Calculations on Co2IrRu3Nb2 (Pmm2, #25) with SevenNet-0 (machine-learned potential) (remark: without LO-TO splitting) yield a highest Γ-point phonon frequency of 189 cm⁻¹. With AK13, we obtain for C22H12N2O2S (P-1, #2) a calculated VBM–CBM gap of 1.2 eV. With r²SCAN, we obtain for GeTeF6 (R-3, #148) (under 10 GPa pressure) a conduction-band effective mass of 0.87 mₑ. With GGA-PBEsol, we obtain for SrCd4O5 (C2/m) an average of the 6 shortest interatomic distances from the Cd site of 2.375 Å. Calculations on Li10Zn4O9 (P42/nmc) (+1.5% biaxial strain in the (001) plane, other dimensions held) with r²SCAN yield a directionally averaged hole effective mass (harmonic mean) of 1.876 mₑ, an E_strain of 3.209 meV atom⁻¹ and a mean in-plane stress σ_∥ (positive = tensile) of 3.540 GPa. Calculations on phenanthrene (C14H10) with r2SCAN+rVV10 (remark: doubtful) yield a conduction-band effective mass of 3.06 mₑ. With SevenNet-0 (machine-learned potential), we obtain for CuAg7 (Fm-3m, #225) a polycrystalline longitudinal elastic wave velocity v_l of 3.439 km s⁻¹, a speed of sound (shear waves, polycrystal) of 1.310 km s⁻¹ and a Debye temperature from elastic wave velocities of 170.8 K. Calculations on stannite-type CuMn2InSe4 (I-42m) with MS-PBEl (remark: doubtful: it includes the strain energy of another functional's geometry) yield a formation energy from the elements of -0.5 eV/atom. With r²SCAN, we obtain for CrZr2NbN4 (I-4m2) (no spin) (remark: doubtful: it includes the strain energy of another functional's geometry) an energy relative to the FM-initialized state of 1238 meV per Cr atom. Calculations on Ni2Pd3 (C2/c, #15) ((001)-layered antiferromagnetic order) with HSE (remark: doubtful: it includes the strain energy of another functional's geometry) yield an energy with respect to the ferromagnetically initialized state of 33.37 meV per Ni atom. Calculations on Sn2TiIn3O6 (C2/m, #12) (ordered, space group C2/m, 56% unlike pairs) with vdW-DF2 (remark: doubtful: it includes the strain energy of another functional's geometry) yield an energy difference ΔE with respect to the C2/m arrangement having 67% dissimilar-atom pairs of -9.132 meV atom⁻¹. With MS-PBEl, we obtain for V2RbCsN4 (F-43m, #216) (under biaxial strain of -1.2% in the (001) plane) an E_strain of 2.260 meV atom⁻¹ and a mean in-plane stress σ_∥ (positive = tensile) of -1.534 GPa.